The reaction Zn* + F* + SiCl4(g) → ZnCl* + SiFCl3(g) at the added Zn atom (originally bonded to 5 F) on ZnF2(110) with one added ZnF2 unit (1.65 nm² cell) was studied in rev-vdW-DF2//r2SCAN+rVV10 (remark: not checked against measurements), where its ligand uptake energy (negative = exothermic) equals -0.91 eV.

Within RPBE//r2SCAN+rVV10, the reaction In(acac)* + F* + Sn(acac)2(g) → In(acac)2* + SnF(acac)(g) at a top In atom (originally bonded to 6 F) on InF₃(011̄2) (1.17 nm² cell) (remark: not checked against measurements; a state may be metastable; crowded by its periodic images) is found to have a ligand uptake energy (negative = exothermic) of 0.66 eV.

Within HSE06-D3(BJ)//r2SCAN+rVV10, the reaction Zr* + pyridine(g) → Zr(py)* (py = pyridine) at a top Zr atom (originally bonded to 6 F) on beta-ZrF₄ (1̄11) (1.80 nm² cell) (remark: not checked against measurements; a state may be metastable) is found to have a ligand uptake energy (negative = exothermic) of -1.23 eV.

Within RPBE//r2SCAN+rVV10, the reaction Zr(OCH3)2* + CH3OH(g) → Zr(OCH3)3* + H* (on O) at a top Zr atom (originally bonded to 6 O) on unmodified (1̄11) face of monoclinic-phase ZrO₂ (1.33 nm² cell) (remark: not checked against measurements; a state may be metastable) is found to have a ligand uptake energy (negative = exothermic) of 0.00 eV.

The reaction Al* + F* + H2(g) → AlH* + HF(g) at a top Al atom (originally bonded to 5 F) on α-phase AlF₃(112̄0) (1.39 nm² cell) was studied in rev-vdW-DF2//r2SCAN+rVV10 (remark: not checked against measurements), where its ligand uptake energy (negative = exothermic) equals 1.63 eV.

The reaction Al* + F* + H2O(g) → Al(OH)* + HF(g) at a top Al atom (originally bonded to 3 O and 3 F) on fluorinated α-Al₂O₃(0001) with 15.3 F/nm² (1.37 nm² cell) was studied in r2SCAN+rVV10 (remark: not checked against measurements), where its ligand uptake energy (negative = exothermic) equals 0.29 eV.

Within rev-vdW-DF2//r2SCAN+rVV10, the reaction ZrCl* + F* + SiCl4(g) → ZrCl2* + SiFCl3(g) at the added Zr atom (originally bonded to 6 F) on β-ZrF₄(100) plus one ZrF₄ formula unit (1.54 nm² cell) (remark: not checked against measurements) is found to have a ligand uptake energy (negative = exothermic) of -0.18 eV.

Within HSE06-D3(BJ)//r2SCAN+rVV10, the reaction HfCl2* + F* + HCl(g) → HfCl3* + HF(g) at a top Hf atom (originally bonded to 6 F) on non-crystalline HfF₄ (1.39 nm² cell) (remark: not checked against measurements; a state may be metastable; one site of one small amorphous model) is found to have a ligand uptake energy (negative = exothermic) of 0.31 eV.

The reaction Hf(CH3)* + Cl* + CH4(g) → Hf(CH3)2* + HCl(g) at a top Hf atom (originally bonded to 4 O and 3 Cl) on Cl-terminated m-HfO₂(1̄11) (9.2 Cl nm⁻²) (1.31 nm² cell) was studied in HSE06-D3(BJ)//r2SCAN+rVV10 (remark: not checked against measurements; includes the strain of a crowded layer; may include a rearrangement of the surface), where its ligand uptake energy (negative = exothermic) equals 2.15 eV.

Within rev-vdW-DF2//r2SCAN+rVV10, the reaction Li* + F* + C2H6(g) → Li(C2H5)* + HF(g) at a top Li atom (originally bonded to 5 F) on LiF(100) (1.18 nm² cell) (remark: not checked against measurements) is found to have a ligand uptake energy (negative = exothermic) of 3.79 eV.

Within rev-vdW-DF2//r2SCAN+rVV10, the reaction Ti(hfac)* + Hhfac(g) → Ti(hfac)2* + H* (on O) at a top Ti atom (originally bonded to 5 O) on bare anatase TiO2(101) (1.55 nm² cell) (remark: not checked against measurements; a state may be metastable; crowded by its periodic images) is found to have a ligand uptake energy (negative = exothermic) of -0.07 eV.

Within rev-vdW-DF2//r2SCAN+rVV10, the reaction La(OiPr)* + Cl* + iPrOH(g) → La(OiPr)2* + HCl(g) at a top La atom (originally bonded to 8 Cl) on LaCl₃(101̄0) (1.96 nm² cell) (remark: not checked against measurements) is found to have a ligand uptake energy (negative = exothermic) of 0.44 eV.

The reaction In(CH3COO)2* + CH3COOH(g) → In(CH3COO)3* + H* (on O) at a top In atom (originally bonded to 5 O) on bare bixbyite In2O3(111) (1.78 nm² cell) was studied in r2SCAN+rVV10 (remark: not checked against measurements; a state may be metastable), where its ligand uptake energy (negative = exothermic) equals -1.64 eV.

Within ωB97M-V//r2SCAN+rVV10, the reaction Ga* + H(Me2amd)(g) → Ga(Me2amd)* + H* (on O) (Me2amd = N,N'-dimethylacetamidinate) at a top Ga atom (originally bonded to 3 O) on Ga₂O₃(010) (β phase, bare surface) (1.37 nm² cell) (remark: not checked against measurements; the surface is metastable, as it has a lower form) is found to have a ligand uptake energy (negative = exothermic) of -3.72 eV.

Within HSE06-D3(BJ)//r2SCAN+rVV10, the reaction Zn(PMe3)* + PMe3(g) → Zn(PMe3)2* at a top Zn atom (originally bonded to 4 F and 1 O) on fluorinated wurtzite ZnO(101̄0) with 11.9 F/nm² (1.34 nm² cell) (remark: not checked against measurements; a state may be metastable; the surface is metastable, as it has a lower form) is found to have a ligand uptake energy (negative = exothermic) of -1.72 eV.

Within r2SCAN+rVV10, the reaction Si* + CH3SH(g) → Si(SCH3)* + H* (on O) at a top Si atom (originally bonded to 4 O) on a-SiO₂ with 1.4 free OH/nm² (1.45 nm² cell) (remark: not checked against measurements; one patch of a glass that a learned potential made; the site is in a strained three-membered ring; the surface is metastable, as it has a lower form) is found to have a ligand uptake energy (negative = exothermic) of -1.20 eV.

The reaction Ga* + F* + Hhfac(g) → Ga(hfac)* + HF(g) at a top Ga atom (originally bonded to 6 F) on GaF3(01-12) at its sixfold site (2.01 nm² cell) was studied in RPBE//r2SCAN+rVV10 (remark: not checked against measurements), where its ligand uptake energy (negative = exothermic) equals 0.71 eV.

Within r2SCAN+rVV10, the reaction Al* + F* + C2H6(g) → Al(C2H5)* + HF(g) at a top Al atom (originally bonded to 4 F and 2 O) on non-crystalline AlOF (in a rebuilt form of the surface, 1.39 nm² cell) (remark: not checked against measurements; one site of one small amorphous model) is found to have a ligand uptake energy (negative = exothermic) of 2.21 eV.

The reaction Zn(C2H5)* + Cl* + C2H6(g) → Zn(C2H5)2* + HCl(g) at a top Zn atom (originally bonded to 4 Cl) on δ-ZnCl2(100) (1.82 nm² cell) was studied in HSE06-D3(BJ)//r2SCAN+rVV10 (remark: not checked against measurements; a state may be metastable), where its ligand uptake energy (negative = exothermic) equals 2.20 eV.

The reaction Mg* + Cl* + CF3COOH(g) → Mg(CF3COO)* + HCl(g) at a top Mg atom (originally bonded to 5 Cl) on MgCl₂(101̄4) (1.56 nm² cell) was studied in HSE06-D3(BJ)//r2SCAN+rVV10 (remark: not checked against measurements), where its ligand uptake energy (negative = exothermic) equals -0.01 eV.

Within ωB97M-V//r2SCAN+rVV10, the reaction Hf* + F* + HCl(g) → HfCl* + HF(g) at a top Hf atom (originally bonded to 6 F) on non-crystalline HfOF₂ (1.39 nm² cell) (remark: not checked against measurements; one site of one small amorphous model) is found to have a ligand uptake energy (negative = exothermic) of 0.25 eV.

Within ωB97M-V//r2SCAN+rVV10, the reaction Ni* + HCOOH(g) → Ni(HCOO)* + H* (on O) at a top Ni atom (originally bonded to 5 O) on bare NiO(100) surface (1.38 nm² cell) (remark: not checked against measurements) is found to have a ligand uptake energy (negative = exothermic) of -1.40 eV.

Within HSE06-D3(BJ)//r2SCAN+rVV10, the reaction Sc(OCH3)* + F* + Si(CH3)3(OCH3)(g) → Sc(OCH3)2* + SiF(CH3)3(g) at a top Sc atom (originally bonded to 5 F) on ScF₃(100) at its fivefold site (1.62 nm² cell) (remark: not checked against measurements) is found to have a ligand uptake energy (negative = exothermic) of 0.06 eV.